Relaxed structures from a DFT study of Na on Zn's site at the Se core of the 30° Shockley partial in ZnSe (F-43m)

They can include metastable forms and reference structures, such as a clean host or a free molecule. Learned potentials proposed many of the starting structures, and made any amorphous part.

The defect in the dipole's cell (NaSe288Zn287, net moment 1 μB), relaxed in r2SCAN:
576
Lattice="21.4935 -19.6491 0.9503 20.2659 19.6491 -1.1305 0 0 16.0278" pbc="T T T"
Se 11.005 9.381 -0.537
Zn 27.238 10.255 -0.523
Se 27.236 12.682 -0.484
Se 15.695 6.115 -0.377
Zn 24.956 6.974 -0.412
Se 17.99 9.386 -0.379
Se 24.938 9.412 -0.43
Zn 13.326 10.177 -0.436
Zn 20.301 10.208 -0.376
Se 13.355 12.657 -0.436
Se 20.313 12.661 -0.354
Zn 15.685 13.458 -0.363
Zn 22.628 13.494 -0.386
Zn 22.725 3.687 -0.265
Se 22.666 6.132 -0.349
Zn 18.002 6.927 -0.345
Se 22.661 15.94 -0.317
Zn 18.075 16.757 -0.268
Se 25.245 -0.422 -0.067
Zn 13.705 0.403 -0.059
Zn 20.603 0.407 -0.082
Zn 27.489 0.464 -0.092
Se 16.161 -3.694 0.148
Zn 18.448 -2.866 0.085
Zn 25.425 -2.881 0.122
Se 30.202 -3.621 0.229
Se 13.92 -6.974 0.333
Zn 30.185 -6.128 0.321
Zn 11.554 -2.898 0.284
Zn 9.29 -6.165 0.533
Se 9.275 -3.748 0.599
Zn 32.555 -2.917 0.572
Se 37.231 -3.724 0.66
Zn 4.716 -2.868 0.745
Se 39.691 -0.431 0.808
Se 4.809 -0.426 0.864
Se 32.768 -0.419 0.854
Zn 37.414 0.411 0.856
Zn 2.541 0.431 0.954
Zn 9.445 0.388 0.952
Se 37.572 2.859 1.054
Zn 5.024 3.685 1.14
Zn 33.081 3.793 1.199
Se 9.861 2.763 1.252
Se 33.067 6.207 1.268
Zn 30.741 0.668 1.402
Zn 7.527 6.936 1.413
Se 30.753 3.033 1.451
Zn 12.151 3.534 1.549
Se 12.164 6.051 1.538
Zn 28.411 7.028 1.457
Se 28.408 9.45 1.468
Zn 26.084 13.506 1.534
Se 26.132 6.158 1.588
Zn 14.47 6.881 1.612
Se 14.497 9.363 1.572
Se 21.467 9.394 1.625
Zn 16.812 10.181 1.622
Zn 23.772 10.227 1.58
Se 16.841 12.648 1.639
Se 23.773 12.668 1.608
Se 16.963 2.849 1.728
Se 23.899 2.857 1.746
Zn 19.254 3.669 1.749
Zn 26.159 3.725 1.662
Se 19.188 6.122 1.665
Zn 21.488 6.946 1.653
Zn 19.162 13.474 1.655
Se 19.212 15.932 1.726
Zn 21.54 16.776 1.703
Se 21.781 -0.421 1.936
Se 28.707 -0.407 1.936
Zn 17.134 0.403 1.918
Zn 24.059 0.414 1.918
Se 14.86 -0.427 1.964
Se 24.167 -16.768 2.057
Zn 19.631 -15.947 2.127
Se 19.627 -3.684 2.096
Se 26.637 -3.669 2.146
Zn 14.971 -2.869 2.139
Zn 21.927 -2.872 2.084
Se 19.701 -13.496 2.202
Se 26.659 -13.493 2.204
Zn 22.031 -12.677 2.182
Se 22.044 -10.218 2.206
Zn 17.418 -9.393 2.245
Zn 24.369 -9.412 2.224
Se 17.385 -6.95 2.227
Se 24.355 -6.944 2.189
Zn 19.691 -6.134 2.177
Zn 26.674 -6.146 2.235
Zn 28.96 -2.896 2.191
Zn 15.125 -12.646 2.289
Se 15.106 -10.215 2.326
Se 29.008 -10.218 2.298
Se 31.353 -6.941 2.345
Zn 12.749 -6.145 2.337
Se 12.701 -3.725 2.295
Zn 31.335 -9.436 2.402
Zn 10.459 -9.394 2.478
Se 10.444 -6.971 2.525
Zn 33.689 -6.179 2.511
Se 33.735 -3.696 2.578
Zn 8.138 -2.857 2.611
Se 5.826 -3.713 2.739
Zn 36.089 -2.905 2.667
Se 8.209 -0.471 2.816
Se 36.234 -0.437 2.846
Zn 40.865 0.417 2.821
Zn 5.935 0.392 2.913
Zn 33.991 0.46 2.879
Se 1.387 -0.418 2.955
Se 5.991 2.791 3.132
Zn 36.473 3.713 3.071
Se 34.147 2.886 3.182
Zn 31.911 7.022 3.288
Se 8.674 6.163 3.397
Se 29.591 6.233 3.447
Zn 29.553 3.826 3.469
Zn 10.966 6.914 3.508
Se 11.022 9.41 3.465
Zn 27.237 10.253 3.484
Se 27.231 12.679 3.523
Se 13.429 2.819 3.63
Na 8.602 3.367 3.577
Se 15.69 6.104 3.624
Zn 24.955 6.973 3.595
Se 17.989 9.381 3.628
Se 24.937 9.41 3.577
Zn 13.338 10.195 3.565
Zn 20.299 10.205 3.631
Se 13.362 12.671 3.57
Zn 15.691 13.466 3.642
Zn 22.628 13.491 3.622
Se 27.334 2.889 3.67
Zn 15.723 3.637 3.7
Zn 22.724 3.686 3.741
Se 22.665 6.131 3.658
Zn 17.996 6.921 3.66
Se 20.313 12.658 3.654
Se 22.662 15.937 3.696
Zn 18.078 16.76 3.737
Se 20.442 2.852 3.765
Se 18.314 -0.419 3.936
Se 25.244 -0.423 3.938
Zn 13.601 0.366 3.93
Zn 20.598 0.406 3.922
Zn 27.488 0.465 3.914
Se 11.375 -0.526 3.961
Se 20.752 -16.78 4.122
Zn 23.094 -15.956 4.104
Se 16.151 -3.688 4.149
Se 23.118 -3.684 4.1
Zn 18.442 -2.866 4.088
Zn 25.425 -2.882 4.129
Se 23.174 -13.495 4.181
Zn 18.569 -12.668 4.214
Zn 25.517 -12.694 4.211
Se 18.569 -10.22 4.242
Se 25.531 -10.218 4.231
Zn 20.887 -9.404 4.21
Se 20.863 -6.949 4.182
Zn 16.213 -6.129 4.23
Zn 23.176 -6.144 4.184
Se 30.203 -3.62 4.238
Se 16.247 -13.495 4.28
Zn 13.944 -9.396 4.337
Zn 27.861 -9.414 4.299
Se 13.915 -6.967 4.332
Se 27.861 -6.928 4.253
Zn 30.186 -6.127 4.33
Zn 11.545 -2.878 4.33
Se 11.628 -10.205 4.463
Zn 9.277 -6.146 4.544
Se 9.252 -3.732 4.609
Zn 32.555 -2.915 4.58
Se 37.234 -3.717 4.667
Zn 4.719 -2.878 4.776
Se 39.692 -0.429 4.814
Se 4.81 -0.439 4.931
Se 32.768 -0.418 4.861
Zn 37.415 0.412 4.862
Zn 2.547 0.426 4.976
Se 37.574 2.86 5.062
Zn 5.049 3.667 5.163
Zn 33.079 3.793 5.206
Se 33.066 6.208 5.274
Zn 7.523 6.954 5.345
Zn 30.74 0.668 5.408
Se 30.751 3.033 5.456
Se 12.2 6.107 5.532
Zn 28.411 7.027 5.464
Se 28.407 9.449 5.475
Zn 26.091 13.503 5.546
Se 26.132 6.157 5.594
Zn 14.504 6.913 5.615
Se 14.508 9.386 5.578
Se 21.468 9.395 5.633
Zn 16.823 10.193 5.629
Zn 23.773 10.229 5.588
Se 16.844 12.657 5.646
Se 23.778 12.671 5.617
Se 10.12 2.689 5.709
Se 16.955 2.852 5.731
Zn 12.313 3.628 5.668
Zn 26.159 3.724 5.668
Se 19.187 6.122 5.671
Zn 21.487 6.946 5.659
Zn 19.165 13.478 5.662
Se 19.21 15.934 5.734
Zn 21.536 16.776 5.713
Se 23.899 2.857 5.752
Zn 19.249 3.668 5.751
Se 21.781 -0.421 5.938
Se 28.706 -0.407 5.943
Zn 17.121 0.405 5.918
Zn 24.059 0.414 5.922
Se 14.843 -0.427 5.955
Zn 10.43 0.304 5.981
Se 24.184 -16.773 6.131
Zn 19.634 -15.948 6.136
Se 19.626 -3.684 6.098
Zn 14.975 -2.864 6.15
Zn 21.925 -2.872 6.088
Se 19.702 -13.497 6.21
Se 26.661 -13.505 6.218
Zn 22.033 -12.679 6.187
Se 22.044 -10.219 6.212
Zn 17.417 -9.393 6.248
Zn 24.37 -9.414 6.228
Se 17.384 -6.95 6.228
Se 24.355 -6.946 6.196
Zn 19.69 -6.134 6.181
Zn 26.673 -6.148 6.245
Se 26.636 -3.67 6.154
Zn 28.959 -2.896 6.199
Zn 15.124 -12.645 6.293
Se 15.104 -10.214 6.329
Se 29.007 -10.21 6.327
Zn 12.751 -6.161 6.347
Se 12.708 -3.739 6.308
Zn 31.339 -9.44 6.402
Se 31.354 -6.943 6.355
Zn 10.459 -9.397 6.481
Se 10.443 -6.975 6.523
Zn 33.69 -6.18 6.519
Se 33.735 -3.696 6.586
Zn 8.157 -2.861 6.657
Zn 36.089 -2.905 6.674
Se 5.846 -3.715 6.757
Zn 40.855 0.417 6.832
Se 8.234 -0.446 6.87
Se 36.234 -0.437 6.852
Zn 6.002 0.465 6.907
Zn 33.991 0.46 6.886
Se 1.374 -0.419 6.966
Zn 36.472 3.714 7.077
Se 6.301 2.9 7.161
Se 34.146 2.886 7.188
Zn 31.91 7.023 7.295
Zn 8.735 3.634 7.427
Se 8.667 6.112 7.39
Zn 29.552 3.825 7.475
Se 29.59 6.232 7.453
Zn 11.003 6.882 7.518
Se 11.007 9.379 7.473
Zn 27.239 10.251 7.493
Se 27.237 12.678 7.535
Se 15.704 6.121 7.637
Zn 24.956 6.973 7.602
Se 17.994 9.391 7.637
Se 24.938 9.41 7.585
Zn 13.328 10.178 7.573
Zn 20.305 10.212 7.639
Se 13.355 12.658 7.578
Zn 22.632 13.499 7.63
Se 13.53 2.836 7.704
Se 27.333 2.889 7.676
Zn 15.81 3.664 7.749
Zn 22.724 3.687 7.746
Se 22.666 6.132 7.665
Zn 18.009 6.933 7.67
Se 20.317 12.665 7.661
Zn 15.685 13.459 7.65
Se 22.67 15.947 7.701
Zn 18.074 16.756 7.746
Se 20.442 2.854 7.769
Se 18.317 -0.419 7.932
Se 25.243 -0.422 7.944
Zn 20.6 0.407 7.924
Zn 27.487 0.465 7.921
Zn 13.738 0.405 7.984
Se 20.742 -16.78 8.141
Zn 23.073 -15.946 8.134
Se 23.116 -3.682 8.105
Zn 18.446 -2.865 8.092
Zn 25.423 -2.88 8.135
Se 11.501 -0.498 8.092
Se 23.171 -13.488 8.193
Zn 18.566 -12.667 8.219
Zn 25.517 -12.693 8.213
Se 18.567 -10.219 8.247
Se 25.527 -10.219 8.241
Zn 20.884 -9.403 8.213
Se 20.86 -6.948 8.187
Zn 16.215 -6.133 8.233
Zn 23.173 -6.143 8.189
Se 16.157 -3.693 8.151
Se 30.202 -3.623 8.246
Se 16.245 -13.495 8.285
Zn 13.944 -9.402 8.343
Zn 27.855 -9.415 8.32
Se 13.919 -6.973 8.341
Se 27.859 -6.931 8.267
Zn 30.185 -6.13 8.338
Zn 11.558 -2.909 8.328
Se 11.626 -10.204 8.47
Zn 9.29 -6.166 8.552
Se 9.276 -3.75 8.624
Zn 32.554 -2.917 8.587
Se 37.23 -3.723 8.674
Zn 4.726 -2.85 8.769
Se 39.686 -0.432 8.823
Se 4.823 -0.4 8.894
Se 32.766 -0.419 8.867
Zn 37.41 0.412 8.871
Zn 9.385 0.322 9.045
Zn 2.55 0.432 8.971
Se 37.568 2.86 9.072
Zn 5.136 3.675 9.173
Zn 33.077 3.793 9.211
Se 33.065 6.207 9.28
Zn 30.739 0.667 9.413
Zn 7.523 6.897 9.399
Se 9.83 2.761 9.453
Se 30.749 3.032 9.463
Se 12.167 6.045 9.548
Zn 28.412 7.027 9.471
Se 28.41 9.448 9.483
Zn 12.188 3.538 9.624
Se 26.132 6.158 9.601
Zn 14.48 6.88 9.625
Se 14.492 9.36 9.585
Se 21.469 9.396 9.641
Zn 16.81 10.18 9.636
Zn 23.774 10.227 9.595
Se 23.774 12.668 9.624
Zn 26.083 13.503 9.55
Zn 26.161 3.725 9.675
Se 19.194 6.125 9.681
Zn 21.493 6.949 9.668
Se 16.838 12.647 9.653
Zn 19.16 13.473 9.669
Se 19.211 15.931 9.739
Zn 21.538 16.777 9.716
Se 16.992 2.848 9.766
Se 23.901 2.858 9.758
Zn 19.278 3.674 9.772
Se 21.781 -0.42 9.943
Se 28.705 -0.407 9.95
Zn 17.166 0.399 9.937
Zn 24.059 0.415 9.928
Se 14.9 -0.437 9.99
Se 24.256 -16.765 10.109
Zn 19.624 -15.944 10.149
Se 19.626 -3.683 10.104
Zn 21.925 -2.871 10.094
Se 19.697 -13.493 10.217
Se 26.661 -13.504 10.227
Zn 22.024 -12.67 10.194
Se 22.037 -10.212 10.219
Zn 24.362 -9.409 10.234
Se 17.384 -6.95 10.235
Se 24.351 -6.942 10.202
Zn 19.689 -6.133 10.186
Se 26.634 -3.667 10.161
Zn 14.986 -2.879 10.156
Zn 28.958 -2.896 10.206
Zn 15.123 -12.647 10.3
Se 29.015 -10.257 10.328
Se 15.105 -10.216 10.336
Zn 17.416 -9.392 10.255
Zn 26.669 -6.143 10.252
Se 12.718 -3.739 10.32
Zn 31.337 -9.45 10.411
Se 31.351 -6.954 10.361
Zn 12.756 -6.158 10.354
Zn 10.461 -9.397 10.492
Se 10.449 -6.976 10.539
Zn 33.686 -6.187 10.526
Se 33.731 -3.702 10.592
Zn 8.134 -2.862 10.637
Zn 36.085 -2.909 10.681
Se 5.826 -3.716 10.756
Zn 40.858 0.419 10.832
Se 8.22 -0.493 10.943
Se 36.229 -0.44 10.859
Zn 6.006 0.388 10.921
Zn 33.988 0.459 10.893
Se 1.38 -0.414 10.963
Zn 36.462 3.715 11.083
Se 6.258 2.848 11.199
Se 34.139 2.885 11.195
Zn 31.911 7.019 11.302
Zn 8.656 3.52 11.425
Se 8.665 6.043 11.419
Zn 29.553 3.824 11.483
Se 29.591 6.231 11.461
Zn 10.986 6.87 11.53
Se 11.001 9.366 11.479
Zn 27.24 10.253 11.499
Se 27.238 12.679 11.537
Se 15.69 6.104 11.641
Zn 24.958 6.975 11.61
Se 17.987 9.381 11.643
Se 24.94 9.412 11.592
Zn 13.323 10.17 11.579
Zn 20.299 10.207 11.645
Se 13.352 12.651 11.584
Zn 22.629 13.496 11.636
Se 13.448 2.799 11.662
Se 27.333 2.889 11.684
Zn 15.74 3.64 11.726
Se 22.669 6.133 11.673
Zn 17.999 6.922 11.674
Se 20.313 12.66 11.668
Zn 15.682 13.455 11.656
Se 22.666 15.944 11.707
Zn 18.072 16.756 11.749
Se 20.458 2.852 11.785
Zn 22.736 3.689 11.758
Se 11.438 -0.526 11.919
Zn 20.615 0.406 11.938
Zn 27.487 0.465 11.927
Se 18.337 -0.423 11.955
Se 25.242 -0.42 11.951
Zn 13.654 0.336 11.973
Se 20.764 -16.777 12.134
Zn 23.106 -15.947 12.11
Se 23.115 -3.68 12.112
Zn 18.452 -2.87 12.104
Zn 25.422 -2.878 12.142
Se 23.168 -13.488 12.192
Zn 18.562 -12.663 12.226
Zn 25.507 -12.685 12.222
Se 25.525 -10.214 12.242
Zn 20.88 -9.398 12.222
Se 20.858 -6.944 12.195
Zn 16.218 -6.135 12.244
Zn 23.171 -6.14 12.196
Se 16.164 -3.696 12.165
Se 16.242 -13.494 12.293
Se 18.564 -10.216 12.255
Zn 27.856 -9.421 12.31
Se 13.923 -6.978 12.347
Se 27.859 -6.937 12.265
Zn 30.184 -6.133 12.344
Se 30.201 -3.626 12.252
Zn 13.947 -9.405 12.351
Zn 11.565 -2.869 12.351
Se 11.629 -10.208 12.478
Zn 9.287 -6.15 12.561
Se 9.273 -3.739 12.623
Zn 32.553 -2.92 12.594
Se 37.229 -3.726 12.68
Zn 4.721 -2.856 12.78
Se 39.687 -0.432 12.823
Se 4.804 -0.406 12.916
Se 32.767 -0.421 12.876
Zn 37.41 0.411 12.874
Zn 2.535 0.433 12.98
Se 37.566 2.859 13.07
Zn 5.102 3.685 13.191
Zn 33.077 3.793 13.222
Se 33.065 6.207 13.289
Zn 30.74 0.667 13.423
Se 9.904 2.779 13.439
Zn 7.508 6.921 13.389
Se 30.75 3.031 13.472
Zn 28.413 7.027 13.479
Se 28.409 9.448 13.49
Zn 12.212 3.612 13.613
Se 12.183 6.092 13.558
Se 26.133 6.158 13.609
Zn 14.498 6.9 13.633
Se 14.498 9.374 13.593
Se 21.468 9.396 13.646
Zn 16.815 10.186 13.643
Zn 23.774 10.23 13.601
Se 23.778 12.672 13.629
Zn 26.091 13.507 13.552
Se 16.969 2.847 13.744
Zn 26.164 3.725 13.685
Se 19.188 6.123 13.686
Zn 21.488 6.948 13.673
Se 16.839 12.651 13.66
Zn 19.16 13.475 13.675
Se 19.207 15.931 13.745
Zn 21.532 16.775 13.721
Zn 10.293 0.322 13.814
Se 23.904 2.858 13.77
Zn 19.259 3.671 13.767
Zn 17.149 0.401 13.938
Zn 24.063 0.415 13.94
Se 14.883 -0.439 13.984
Se 21.786 -0.421 13.959
Se 28.705 -0.407 13.956
Se 24.233 -16.764 14.113
Zn 19.622 -15.943 14.134
Se 19.629 -3.685 14.117
Zn 21.928 -2.872 14.105
Se 19.697 -13.493 14.22
Se 26.651 -13.495 14.228
Zn 22.024 -12.668 14.198
Se 22.038 -10.211 14.223
Zn 24.363 -9.407 14.24
Se 17.385 -6.951 14.247
Se 24.351 -6.941 14.207
Zn 19.69 -6.134 14.199
Se 26.634 -3.668 14.165
Zn 14.989 -2.875 14.167
Zn 28.958 -2.896 14.211
Zn 15.123 -12.646 14.31
Se 15.104 -10.216 14.347
Se 29.011 -10.241 14.323
Zn 17.416 -9.393 14.266
Zn 26.67 -6.144 14.253
Se 12.726 -3.753 14.316
Zn 31.338 -9.451 14.421
Se 31.352 -6.954 14.366
Zn 12.758 -6.172 14.36
Zn 10.461 -9.402 14.497
Se 10.449 -6.981 14.54
Zn 33.687 -6.188 14.533
Se 33.733 -3.703 14.599
Zn 8.161 -2.866 14.653
Zn 36.087 -2.908 14.688
Se 5.845 -3.709 14.757
Zn 40.851 0.416 14.839
Se 8.207 -0.444 14.864
Se 36.234 -0.44 14.866
Zn 5.976 0.472 14.913
Zn 33.992 0.459 14.9
Se 1.371 -0.418 14.97
Zn 36.472 3.714 15.09
Se 6.264 2.899 15.193
Se 34.146 2.885 15.202
Zn 31.911 7.022 15.311
Zn 8.687 3.647 15.373
Se 8.653 6.126 15.409
Zn 29.554 3.825 15.492
Se 29.591 6.232 15.469
Se 13.479 2.833 15.642
Zn 10.992 6.884 15.553
Se 27.335 2.889 15.693
Zn 15.768 3.655 15.727
Se 20.443 2.853 15.786
Se 11.48 -0.504 15.962
Se 18.322 -0.42 15.961
Se 20.731 -16.779 16.13
Zn 23.055 -15.939 16.097
Se 23.118 -3.683 16.122
Se 23.167 -13.483 16.195
Zn 18.567 -12.667 16.235
Zn 25.51 -12.681 16.237
Se 25.525 -10.209 16.247
Zn 20.885 -9.403 16.232
Se 20.861 -6.948 16.205
Zn 23.174 -6.143 16.206
Se 16.246 -13.495 16.3
Se 18.568 -10.219 16.264
Zn 27.856 -9.413 16.316
Se 27.859 -6.929 16.268
Zn 16.216 -6.134 16.253
Zn 13.945 -9.402 16.362
Se 11.627 -10.205 16.487
